Calculated properties

| Crystal | Symmetry | System | Method | Total energy minus that of the R3 configuration in which 46% of pairs are unlike [meV atom⁻¹] |
|---|---|---|---|---|
| Mg2HfGeO6 | R3 | 100% unlike-species pairs, R3 ordering | PBEsol | -1.248 |